Simulation summary

Pca2₁ HfO2 with Ba on 3.12% and Mo on 3.12% of the cation sites, zero stress, one Hf30BaMoO64 SQS supercell, best unconstrained minimum-energy path found for switching 32 f.u. / DFT-PBEsol (remark: not checked against measurements) / energy barrier for polarization reversal 35.3 meV per formula unit
wurtzite-type Al0.75Sc0.25N doped with hafnium on 2.08% of the cation sites and carbon on 2.08% of the anion sites, zero stress, one Al35Sc12HfCN47 SQS supercell, best unconstrained minimum-energy path found for switching 48 f.u. / DFT-r2SCAN (remark: not checked against measurements) / energy barrier for polarization reversal 67.0 meV per formula unit
Hf0.5Zr0.5O2:Si (polar orthorhombic, Pca2_1) with Si on 3.12% of cation sites and 3.12% of O sites vacant, the vacancies uncompensated, zero pressure, single Zr16Hf15SiO62 SQS realization, uniform (no nucleation or domain walls) switching through the tetragonal phase / DFT-PBEsol (remark: not checked against measurements) / energy barrier for polarization reversal 39.4 meV per formula unit / ΔE(reversed − initial), same dopant site occupancy 17.4 meV per formula unit / P_s along c (ΔP/2) 52.5 μC/cm2
wurtzite-type AlN with beryllium substituted on 16.7% and silicon on 16.7% of the cation sites, zero stress, one Al32Be8Si8N48 SQS supercell, best unconstrained minimum-energy path found for switching 48 f.u. / r2SCAN+rVV10 (remark: not checked against measurements) / energy barrier for polarization reversal 79.6 meV per formula unit
Pca2₁ HfO2 with Sc on 9.38% and V on 9.38% of the cation sites, no applied stress, one quasirandom Hf26Sc3V3O64 supercell, single-domain homogeneous reversal, Pbcm-mediated, O crossing from one side of the cation planes to the other / DFT-PBEsol (remark: not checked against measurements) / energy barrier for polarization reversal 126.1 meV per formula unit / ΔE(reversed − initial), same dopant site occupancy 1.6 meV per formula unit / P_s along c (ΔP/2) 76.6 μC/cm2
wurtzite AlN with Zn on 4.17% of the cation sites and O on 4.17% of the anion sites, stress-free, one quasi-random Al46Zn2N46O2 cell, uniform polarization reversal through the layered hexagonal structure / DFT-r2SCAN (remark: not checked against measurements) / energy barrier for polarization reversal 233.8 meV per formula unit / ΔE(reversed − initial), same dopant site occupancy -0.7 meV per formula unit
wurtzite-type Al0.75Sc0.25N with calcium substituted on 4.17% and hafnium on 4.17% of the cation sites, zero stress, one Al32Sc12Hf2Ca2N48 SQS supercell, best unconstrained minimum-energy path found for switching 48 f.u. / DFT-PBEsol (remark: not checked against measurements) / energy barrier for polarization reversal 59.1 meV per formula unit
Pca2₁ HfO2 with Ca on 3.12% and W on 3.12% of the cation sites, zero pressure, single Hf30CaWO64 SQS realization, uniform (no nucleation or domain walls) switching through the tetragonal phase / DFT-r2SCAN (remark: not checked against measurements; probably an upper bound) / energy barrier for polarization reversal 65.8 meV per formula unit
polar orthorhombic (Pca21) ZrO2 with Sr on 3.12% of the cation sites and W on 3.12% of the cation sites, stress-free, one quasi-random Zr30SrWO64 cell, uniform polarization reversal through the tetragonal structure / r2SCAN+rVV10 (remark: not checked against measurements) / energy barrier for polarization reversal 33.0 meV per formula unit / ΔE(reversed − initial), same dopant site occupancy -6.8 meV per formula unit / P_s along c (ΔP/2) 52.4 μC/cm2
Hf0.5Zr0.5O2 (polar orthorhombic Pca2₁) doped with Be on 3.12% of the cation sublattice and charge-balanced by vacancies on 1.56% of O sites, biaxially strained (-2%) (111) film, single Zr16Hf15BeO63 SQS, coherent polarization reversal by exchange of the polar and nonpolar spacer layers / DFT-r2SCAN (remark: not checked against measurements) / energy barrier for polarization reversal 33.7 meV per formula unit / ΔE(reversed − initial), same dopant site occupancy 11.7 meV per formula unit / P_s along c (ΔP/2) 49.5 μC/cm2
wurtzite-type AlN with calcium substituted on 8.33% and zirconium on 8.33% of the cation sites, (0001) film, +1% biaxial strain, Al40Ca4Zr4N48 SQS cell, homogeneous polarization switching via the h-BN-like structure / DFT (LDA) (remark: not checked against measurements) / energy barrier for polarization reversal 256.8 meV per formula unit / ΔE(reversed − initial), same dopant site occupancy 12.2 meV per formula unit / P_s along c (ΔP/2) 116.3 μC/cm2
polar orthorhombic HfO2 (space group Pca2_1) with compensating V_O on 3.12% of O sites and La on 12.5% of cation sites, the dopants filling adjacent cation planes normal to the b axis in turn, polarization flipped uniformly in a stress-free Hf28La4O62 cell, polar layers and nonpolar spacers trading roles / r2SCAN+rVV10 (remark: not checked against measurements; the band's highest image may be no saddle) / energy barrier for polarization reversal 88.9 meV per formula unit